Calculated properties

At the PBE level, the (11-20) surface of TeO3 (R-3c) (7.6 Å film) shows a mean distance to the closest neighbouring atom of 1.903 Å, a slab thickness between the outermost nuclei of 8.008 Å and a shortest interatomic distance of 1.798 Å.
At the LDA level, Sc5InN6 (C2/m) shows a theoretical lowest direct band-gap energy E_dir of 0.448 eV.
According to PET-OMat-S (machine-learned potential), MgZn3O4 (Pm-3m) has a volume of 10.1 A^3/atom.
According to r2SCAN, the (101) facet of tetragonal LaOCl (14.2 Å thick film) has a surface energy of 0.98 J/m2.
According to PBEsol, the (11-20) facet of CaGa2As2 (R-3m) (4.0 Å thick film) has a theoretical band gap of 1.04 eV.
According to PBE, Sn4Se5S3 (Cm) has a CBM effective mass of 0.34 m₀.
At the SevenNet-l3i5 (machine-learned potential) level, MgCd3SSe3 (R3m) shows a Voigt–Reuss–Hill shear modulus of 15.79 GPa, a Hill Young's modulus EH of 42.57 GPa, a C11 of 72.46 GPa, a C12 of 36.35 GPa, a C13 of 31.83 GPa and a C33 of 75.22 GPa.
At the HSE06 level, HfZrTi2O8 (Amm2) (remark: doubtful: it includes the strain energy of another functional's geometry) shows a mixing energy relative to HfZr3O8 and HfTi3O8 in the Amm2 structure of 69.04 meV per atom.